## α-quartz SiO2 (P3221), F on O's site next to N on O's site
HSE06 hybrid DFT results
remark: shallow levels aren't counted
minimum stable charge: -2 e